DFT results

* tetragonal (P42/nmc) ZrO2 with Sc on 12.5% of the cation sites and compensating vacancies on 3.12% of the O sites, clamped to the polar phase's (111) plane at -2% biaxial strain, in its own lowest orientation, one quasi-random Zr28Sc4O62 cell: r2SCAN (remark: the same calculation in r2SCAN+rVV10 missed its lab check) energy relative to the antipolar Pbca film -27.6 meV per formula unit